Si0.5Ge0.5(100)-(2×1) slab with every dimer atom bonded to a single Cl, etch step (*Si)GeCl3 → *SiCl + GeCl2(g) (GeCl2 leaving; once the site has reacted with 2 Cl2), initial first coordination shell of one Ge: Cl at 2.17, 2.17, 2.17 Å and Si at 2.52 Å, in-plane cell area 1.22 nm² / transition-state theory on HSE06-D3(BJ)//r2SCAN+rVV10 (remark: r2SCAN+rVV10 missed its lab check on barriers; includes the strain of a crowded layer; one random arrangement of the alloy) / log10 of the rate constant of crossing the barrier in s⁻¹ (from an intermediate, 25 °C) 9.3 / log10 of the rate constant of crossing the barrier in s⁻¹ (from an intermediate, 250 °C) 10.8 / log10 of the rate constant of crossing the barrier in s⁻¹ (from an intermediate, 600 °C) 11.7
biaxially strained H-covered Si(001)-(2×1), ε = +1.5%, reaction H* + H* → H2(g) (recombinative desorption) with one atom from each of two neighbouring top atoms that aren't dimerised (SiH-H and SiH-H), A = 2.44 nm² per surface cell / transition-state theory on r2SCAN+rVV10 (remark: this method missed its lab check on barriers; a lower path may exist) / log10 of the rate constant of crossing the barrier in s⁻¹ (400 °C) -4.5 / log10 of the rate constant of crossing the barrier in s⁻¹ (600 °C) 0.1 / log10 of the rate constant of crossing the barrier in s⁻¹ (800 °C) 3.0 / log10 of the rate constant of crossing the barrier in s⁻¹ (1000 °C) 5.0
α-cristobalite SiO2(101) with 4.9 single silanols per nm², etch step (*NH)SiF3 + HF(g) + H2O(g) → *NH2 + H2O(g) + SiF4(g) (HF breaking the last Si-N back bond, with H2O as the proton's relay), 1.63 nm² cell / transition-state theory on HSE06-D3(BJ)//r2SCAN+rVV10 with a CCSD(T) cluster correction (remark: r2SCAN+rVV10 missed its lab check on barriers; a lower path may exist) / log10 of the rate constant of crossing the barrier in s⁻¹ (from the adsorbed state, 25 °C) -5.9 / log10 of the rate constant of crossing the barrier in s⁻¹ (from the adsorbed state, 250 °C) 1.3 / log10 of the rate constant of crossing the barrier in s⁻¹ (from the adsorbed state, 600 °C) 5.0